{"formula": "Ta3N4", "sg": "I4/mmm, #139", "xc": "r2SCAN meta-GGA", "density ρ [g/cm^3]": 12.74, "decomposition energy ΔEd (compound minus competing phases) [meV per atom]": 83, "cohesive energy per atom [eV per atom]": 7.37, "D(EF) [per eV per atom]": 0.20}
{"formula": "lithium monophosphide", "sg": "P21/c, #14", "xc": "r2SCAN meta-GGA", "G-modulus [GPa]": 29, "modulus of elasticity in tension [GPa]": 70}
{"formula": "Bi6RuO12", "sg": "P-1, #2", "xc": "r2SCAN meta-GGA", "maximum atomic magnetic moment μ_max [μ_B]": 1.06, "saturation magnetisation μ_0M_s [T]": 0.00, "abs(P(EF)) [%]": 0.00, "energy advantage of parallel spin alignment over the best alternative arrangement [meV per magnetic atom]": -5}
{"formula": "MgSnO", "sg": "P4/mmm, #123", "case": "no spin", "xc": "r2SCAN+rVV10", "density ρ [g/cm^3]": 5.67, "cohesive energy per atom [eV per atom]": 4.66, "D(EF) [per eV per atom]": 0.173}
{"formula": "TlAuO2", "sg": "Cmcm, #63", "case": "(130) surface plane", "xc": "r2SCAN meta-GGA", "surface formation energy [J m-2]": 0.20}
{"formula": "MgHf2Ta2C2", "sg": "R-3m", "xc": "r2SCAN meta-GGA", "remark": "the magnetic order is undecided", "net magnetic moment μ [μ_B/atom]": 0.03}
{"formula": "Cu6B12O25", "sg": "C2, #5", "xc": "r2SCANh", "volume [A^3/atom]": 8.6}
{"formula": "Te2Se4", "sg": "C2/m, #12", "xc": "r2SCAN+rVV10", "density ρ [g/cm^3]": 5.19, "decomposition energy ΔEd (compound minus competing phases) [meV per atom]": 42, "cohesive energy per atom [eV per atom]": 2.61}
{"formula": "LiCaFeN2", "sg": "P3m1, #156", "xc": "r2SCAN meta-GGA", "G-modulus [GPa]": 84, "modulus of elasticity in tension [GPa]": 205}
{"formula": "Cs23Ti12O35", "sg": "Cm, #8", "xc": "r2SCAN+U", "bulk modulus [GPa]": 28}
{"formula": "Mn2Fe3Al3", "sg": "Immm, #71", "xc": "r2SCAN meta-GGA", "maximum atomic magnetic moment μ_max [μ_B]": 3.37, "saturation magnetisation μ_0M_s [T]": 0.00, "abs(P(EF)) [%]": 0.00}
{"formula": "Ge2TcO6", "sg": "P-31m, #162", "xc": "r2SCAN meta-GGA", "stabilisation energy of spiral magnetic order with respect to the lowest-energy collinear order [meV per magnetic atom]": 0.2}
{"formula": "ZnAlPO", "sg": "P1, #1", "xc": "r2SCAN+rVV10", "volume [A^3/atom]": 15.3}
{"formula": "hexagonal molybdenum monophosphide", "xc": "r2SCAN+rVV10", "density ρ [g/cm^3]": 7.35, "cohesive energy per atom [eV per atom]": 5.50, "D(EF) [per eV per atom]": 0.364, "measured": "density 7.34 g/cm³"}
{"formula": "Si2O3NH", "sg": "P21, #4", "xc": "derived from the RPA on the volume (on r2SCAN's orbitals)", "theoretical density from the RPA equilibrium volume [g/cm^3]": 2.34}
{"formula": "IrTaO5", "sg": "P2/m, #10", "xc": "r2SCAN+rVV10", "volume [A^3/atom]": 11.7}
{"formula": "SrCoMnN2", "sg": "C2/m", "xc": "r2SCAN meta-GGA", "maximum atomic magnetic moment μ_max [μ_B]": 3.00, "saturation magnetisation μ_0M_s [T]": 0.00}
{"formula": "V2MoO7", "sg": "Cm", "xc": "r2SCAN+U+rVV10", "remark": "the magnetic order is undecided", "maximum atomic magnetic moment μ_max [μ_B]": 1.09, "abs(P(EF)) [%]": 0.00}
{"formula": "Sr3Y2Sb4", "sg": "C2/c", "case": "no spin", "xc": "r2SCAN meta-GGA", "volume [A^3/atom]": 32.5}
{"formula": "Cs2TeI4Cl2", "sg": "C2/m", "xc": "r2SCAN meta-GGA", "density ρ [g/cm^3]": 4.17, "cohesive energy per atom [eV per atom]": 2.38}
{"formula": "Lu2RuB6", "sg": "Pbam", "xc": "r2SCAN meta-GGA", "density ρ [g/cm^3]": 9.38, "decomposition energy ΔEd (compound minus competing phases) [meV per atom]": -75, "cohesive energy per atom [eV per atom]": 6.58, "D(EF) [per eV per atom]": 0.09}
{"formula": "Ni4Sb3Te2", "sg": "R-3m", "xc": "r2SCAN meta-GGA", "theoretical E_gap [eV]": 0.00}
{"formula": "Al2Si2O7", "sg": "P-1, #2", "case": "(-121) surface plane", "xc": "r2SCAN meta-GGA", "surface formation energy [J m-2]": 1.44}
{"formula": "Re2MnB", "sg": "Cmcm, #63", "xc": "GGA-PBEsol", "G-modulus [GPa]": 158, "modulus of elasticity in tension [GPa]": 406}